When vanadium at the silicon position in beta-Si₃N₄ (P6₃/m) (charge 0, spin 1/2, about Cs symmetry) is calculated with DD-PBE0 on HSE06 geometries, the spin population summed over all N atoms is -0.01 electrons, the spin population summed over all Si atoms is 0.04 electrons and the spin population summed over all V atoms is 0.97 electrons.